With transition-state theory on r2SCAN+rVV10, we obtain for the etch step (*O)3Si(OH) + HF(g) → (*O)2SiF(OH) + *OH (HF breaking the Si-O back bond) on a-SiO2, surface OH number density = 4.1 per nm² (initial Si site coordination: 4 O at 1.60/1.63/1.64/1.64 Å, A_cell = 1.45 nm²) (remark: this method missed its lab check on barriers; a higher saddle may lie on the way; one patch of a glass that a learned potential made; one site of one small amorphous model; the surface is metastable, as it has a lower form) a log10 of the rate of crossing the barrier in s⁻¹ (from the gas at 1 Torr, per free site, 250 °C) of -3.8, a log10 of the rate of crossing the barrier in s⁻¹ (from the gas at 1 Torr, per free site, 600 °C) of -1.3, a log10 of the rate constant of crossing the barrier in s⁻¹ (from the adsorbed state, 25 °C) of -8.8, a log10 of the rate constant of crossing the barrier in s⁻¹ (from the adsorbed state, 250 °C) of 0.2 and a log10 of the rate constant of crossing the barrier in s⁻¹ (from the adsorbed state, 600 °C) of 5.0. With transition-state theory on r2SCAN+rVV10, we obtain for the etch step (*Si)2(*SiCl)SiCl + CF2(g) → (*Si)(*SiCl)SiCl-CF2-*Si (CF2 inserting into the Si-Si back bond) on Si(100)-(2×1), with one Cl on each dimer atom (1.18 nm² cell) (remark: this method missed its lab check on barriers) a log10 of the rate of crossing the barrier in s⁻¹ (from the gas at 1 Torr, per free site, 25 °C) of -3.5, a log10 of the rate of crossing the barrier in s⁻¹ (from the gas at 1 Torr, per free site, 250 °C) of -1.8, a log10 of the rate of crossing the barrier in s⁻¹ (from the gas at 1 Torr, per free site, 600 °C) of -0.7 and a log10 of the rate constant of crossing the barrier in s⁻¹ (from the adsorbed state, 25 °C) of 4.8.